Computed values

When hexagonal TiSiC2 (space group P63mc, No. 186) is calculated with PBEsol, the formation energy is -0.1 eV/atom. We ran PBE+U on orthorhombic Eu2Ag8As (space group Amm2, No. 38) and found that its magnetic moment per atom is 1.3 Bohr magnetons per atom. We ran MACE-MPA-0 (machine-learned potential) on monoclinic MgZnSe2 (space group Cm, No. 8) and found that its formation energy is -1.0 eV/atom. When monoclinic Ag2Cu3NiSn2 (space group Pm, No. 6) (uniaxial [010] strain of -4.5%) is calculated with PBE, the longest Ni bond length in the first coordination shell is 3.294 Å and the mean transverse strain ε_trans is 2.366 %. When monoclinic Ga3AlN2As2 (space group Cm, No. 8) is calculated with PBEsol, the ρ is 5.314 g/cm³, the mean NN distance is 2.066 Å, the cell parameter a is 11.77 Å, the cell length b is 3.574 Å, the unit-cell parameter c is 6.251 Å and the angle β between the conventional lattice vectors a and c is 100.4 deg. When NbTaMo2 (space group P4/mmm) is calculated with PBEsol, the product of resistivity and electron mean free path in the ab plane is 6.588 10⁻¹⁶ Ω m² and the ρ_0 × λ (∥ c) is 6.626 10⁻¹⁶ Ω m². When monoclinic ZrTiNb2N4 (space group C2/m, No. 12) is calculated with PBEsol, the electronic density of states near the Fermi level (within about 0.2 eV) is 0.343 states/eV per atom. We ran LDA (VWN) on orthorhombic SrPbPI (space group Pmm2, No. 25) (remark: doubtful: the gap is so narrow that the bands may be crossed or inverted) and found that its computed electronic band gap is 0.0 eV.